Computed values

DFT-r2SCAN predicts that an H atom (neighbours In at 1.73 Å (which has 5 O); nearest O at 2.32 and 2.42 Å) at interstitial H (charge -1; as H on metal; nearest metals In at 1.7 Å, Ga at 2.6 Å, Zn at 2.7 Å, Ga at 2.8 Å and Zn at 3.1 Å) in amorphous In-Ga-Zn oxide (In:Ga:Zn = 2:1:3) (remark: such values missed their lab check, which had only other elements; a learned potential made the glass; usually not the lowest form at this charge; includes a lasting rearrangement of the glass) has a ²H C_Q of 0.059 MHz and an asymmetry η_Q of the quadrupole coupling tensor of 0.10. HISS gives a nearest-neighbor H_i–Mg_Si pair in quartz (silica) (P3221, no. 154) (total magnetization (μB): 0 for q = +1, 1 for q = 0, metastable minimum for q = 0) (remark: it has rearranged away from the named sites; a lower electronic state was found; one vibration describes it poorly; such barriers missed their lab check, and real ones can be far lower) a Marcus barrier for conduction-band electron capture by the +1 charge state of 0.21 eV, an E_b,p (classical, CC diagram, q = 0 before capture) of 0.46 eV and a Marcus-theory energy barrier to hole capture, initial charge 0 of 0.28 eV. RPBE//rev-vdW-DF2 predicts that the reaction CH3C(CH3)N* → CH3C(CH2)N* + H* on Al-terminated Al3Ta(110) (remark: not checked against measurements) has a reaction energy at infinite separation of the adsorbed species of 1.05 eV. DFT-PBEsol predicts that a 3-atom Al cluster on bare monoclinic HfO2(-111) (lowest form found, unreacted with the surface) (remark: the same calculation in r2SCAN+rVV10 missed its lab check) has an excess energy per atom relative to the bulk metal of 1.07 eV and an E_b/n relative to isolated gas-phase atoms (positive = bound) of 2.74 eV.